DFT results

HSE06 (relaxed in HSE06) gives one added water molecule (whole or as two hydroxyls) in amorphous Ga-Zn oxide (Ga:Zn = 1:5) (at a site beside a void where it rests at charge 0 as two hydroxyls, with O bonded to Ga at 1.90 Å, Zn at 2.01 Å, Zn at 2.10 Å, and O bonded to Zn at 1.95 Å, Zn at 2.06 Å, Fermi level at the conduction band minimum, against water vapour) (remark: a learned potential made the glass; not checked against measurements, and a related check on crystals missed; without dispersion; one site in one model) a formation energy (charge 0) of -1.32 eV. rev-vdW-DF2 gives Ru(CH3C(CH2)C(CH2)CH2) adsorbed on Al-terminated RuAl(100) (remark: this method missed its lab check) a formation energy (against Ru(s), CH4(g) and H2(g)) of 5.26 eV. optB88-vdW//rev-vdW-DF2 gives Mo(cyclo[CCHCHCHCH])Cp adsorbed on Mo/N-terminated β-Mo2N(001) (remark: the same calculation in rev-vdW-DF2 missed its lab check) a formation energy (against Mo(s), CH4(g) and H2(g)) of 8.88 eV. RPBE//rev-vdW-DF2 gives NH2NH* on Mo(110) with C5H5 preadsorbed at 1.7 nm⁻² (surface cell area 1.75 nm²) (remark: the same calculation in rev-vdW-DF2 missed its lab check on clean surfaces) a formation energy (against NH3(g) and H2(g)) of 0.92 eV. HSE06 (relaxed in HSE06) gives oxygen interstitial defect in amorphous In-Ga-Zn oxide of metal composition In:Ga:Zn = 1:1:4 (at a site where it rests at charge 0 as a peroxide ion, with O bonded to Zn at 2.00 Å, In at 2.23 Å, and O bonded to Zn at 1.97 Å, Zn at 1.98 Å, Fermi level at the conduction band minimum, against ½O2) (remark: a learned potential made the glass; not checked against measurements, and a related check on crystals missed; one site in one model; includes a lasting rearrangement of the glass; a lower form of another sort isn't counted) a formation energy (charge -1) of 0.03 eV. rev-vdW-DF2 gives adsorbed BN on Al/Ni-terminated NiAl(110) (remark: this method missed its lab check) a formation energy (against BH3(g), NH3(g) and H2(g)) of -0.65 eV. r2SCAN+rVV10//rev-vdW-DF2 gives Ni(111) with adsorbed CH3CH(CH2)OH (remark: the same calculation in rev-vdW-DF2 missed its lab check) a formation energy (against CH4(g), H2O(g) and H2(g)) of 2.19 eV. RPBE//rev-vdW-DF2 predicts that AlHCp adsorbed on Al-terminated θ-CuAl2(001) (remark: the same calculation in rev-vdW-DF2 missed its lab check) has a formation energy (against Al(s), CH4(g) and H2(g)) of 6.15 eV.